DFT results

SrAl2HfO6 [R32] | DFT-PBEsol | electron band mass 0.65 m_e
β-quartz SiO2, +3% biaxial strain in the (10-10) plane, other dimensions held | DFT-PBE | electron band mass 1.04 m_e [measured: SiO2 (amorphous): electron mass 0.5 m_e (film, tunnelling effective mass, thermally grown thin oxide, Fowler-Nordheim tunnelling)]
MoWS2Se2 [P-6m2], +1.5% biaxial strain in the (0001) plane | DFT (LDA) | electron band mass 0.36 m_e
LiCuGa2Se4 [I-4] | DFT-r2SCAN | electron band mass 0.16 m_e